1. Ga₂AgMgCa (I4̄m2, #119): r²SCAN dNN(Ga–Ga) 2.48 Å, dNN(Ag–Ga) 2.73 Å, dNN(Mg–Ga) 2.73 Å, dNN(Ca–Ga) 3.21 Å